DD-RSH-CAM predicts that Hf on Al's site in Ga3AlP4 [P-43m] (an ordered alloy) (remark: this method missed its lab check on levels) has a zero-phonon line for hole capture in charge state 0 of 1.77 eV, a relaxation energy for hole capture in charge state 0 of 0.09 eV, a photoluminescence peak energy for radiative recombination of a valence-band hole with the defect in charge state 0 of 1.68 eV and a photoluminescence linewidth at 300 K for recombination of a valence-band hole with the defect in charge state 0 of 0.16 eV.
r2SCAN+rVV10 gives one S guest atom on a free-standing graphene sheet with a one-ring, six-atom pore whose 6 pore-edge carbons each hold one H (translocation transition state) a maximum guest harmonic frequency in the rigid-sheet approximation of 393 cm-1, a harmonic wavenumber ν̃ of the 2nd highest guest mode (rigid membrane) of 210 cm-1 and a 3rd highest harmonic vibrational frequency of the guest (sheet fixed) of 153 cm-1.
r2SCAN+rVV10//rev-vdW-DF2 gives *CH3CH2OH → *CH3CH2O + *H on (CH3)3CN*-precovered Mo(110), 2.9 (CH3)3CN* nm⁻² (in-plane cell area 1.75 nm²) (remark: the same calculation in rev-vdW-DF2 missed its lab check on clean surfaces' barriers) an activation barrier relative to the adsorbed reactant of 0.41 eV and an Ea of the reverse step, with the products adsorbed apart as the reference of 2.10 eV.
HISS predicts that an As atom occupying an O lattice site (As_O) in monoclinic ZrO2 (O site type: 3 × Zr at mean 2.09 Å, spin polarization 0 μB at q = +1 and 1 μB at q = 0, metastable minimum used for q = +1) (remark: it has rearranged away from the named sites; a lower electronic state was found; one charge is never the lowest (negative U); the carrier changes its orbital on the way; from an extrapolated curve; such barriers missed their lab check, and real ones can be far lower) has a classical electron capture barrier at charge +1 from the configuration coordinate diagram of 0.00 eV.